Crystal; Symmetry; Case; Functional; Remark; Result
α-TeO2; P41212; Cr on Te's site; DD-RSH-CAM; this method missed its lab check on levels; spectral width of the emission at T = 300 K (h⁺ capture, initial q = -2) 0.80 eV
3C-SiC; -; Re_C; hybrid DFT (HSE06); -; PL FWHM (300 K, electron capture, initial charge +2) 0.37 eV
corundum (Al2O3); -; Zr_Al; DD-RSH-CAM; this method missed its lab check on levels; spectral width of the emission at T = 300 K (h⁺ capture, initial q = 0) 0.81 eV
YAl3N4; #8; Ni_Y, chemically ordered alloy; hybrid DFT (HSE06); this method missed its lab check on levels; PL FWHM (300 K, electron capture, initial charge 0) 0.56 eV
α-Si3N4; -; Cr_i; DD-RSH-CAM; "a lower state may be missing; this method missed its lab check on levels"; PL FWHM (300 K, electron capture, initial charge +2) 0.71 eV
GaAl7N8; #8; C_N, ordered alloy structure, 2a position with a local environment of 3 Al and 1 Ga, site–neighbour distances averaging 1.91 Å; hybrid DFT (HSE06); not checked against measurements; PL FWHM (300 K, electron capture, initial charge 0) 0.58 eV
yttrium aluminum garnet (Y3Al5O12); -; N_O; hybrid DFT (HSE06); not checked against measurements; PL FWHM (300 K, electron capture, initial charge 0) 0.73 eV
wurtzite BeO; #186; Mo_i; DD-RSH-CAM; "a lower state may be missing; this method missed its lab check on levels"; spectral width of the emission at T = 300 K (h⁺ capture, initial q = +1) 0.96 eV
ZnInGaO4; #160; Ga-site vanadium; hybrid DFT (HSE06); this method missed its lab check on levels; PL FWHM (300 K, electron capture, initial charge +2) 0.72 eV
tetragonal perovskite BaTiO3; -; Cu_Ba; DD-RSH-CAM; "the perfect host is probably unstable at 0 K; this method missed its lab check on levels"; PL FWHM (300 K, electron capture, initial charge +1) 0.71 eV
zinc-blende GeSi; -; Ta_i; hybrid DFT (HSE06); "a lower state may be missing; this method missed its lab check on levels"; PL FWHM (300 K, electron capture, initial charge +1) 0.20 eV
zinc-blende GaSb; -; Ru_Ga; DD-RSH-CAM; "an unsure finite-size correction; a charge may not be stable; not converged with the cell's size"; spectral width of the emission at T = 300 K (h⁺ capture, initial q = -1) 0.30 eV
cubic Y2O3; Ia-3; interstitial B; DD-RSH-CAM; "a lower state may be missing; a charge may not be stable; this method missed its lab check on levels"; spectral width of the emission at T = 300 K (h⁺ capture, initial q = +2) 0.65 eV
wurtzite AlN; #186; Mg_Al; hybrid DFT (HSE06); not checked against measurements; PL FWHM (300 K, electron capture, initial charge 0) 0.57 eV
polar orthorhombic ZrO2; -; Pd_i; DD-RSH-CAM; "a lower state may be missing; this method missed its lab check on levels"; PL FWHM (300 K, electron capture, initial charge +2) 0.82 eV
ferroelectric orthorhombic HfO2; -; Sr_Hf; DD-RSH-CAM; -; PL FWHM (300 K, electron capture, initial charge -1) 0.84 eV